Simulation summary

DFT-r2SCAN run on cubic FeZrSe (space group F-43m) finished: net magnetization = 0.00 Bohr magnetons per atom
DFT-r2SCAN run on rhombohedral NaTaWO6 (space group R3) finished: net magnetization = 0.00 Bohr magnetons per atom
r2SCAN+rVV10 run on orthorhombic Tl2SrCl4 (space group Amm2) finished: net magnetization = 0.00 Bohr magnetons per atom
DFT-r2SCAN run on cubic Zr3FeH8 (space group Pm-3m) finished: net magnetization = 0.00 Bohr magnetons per atom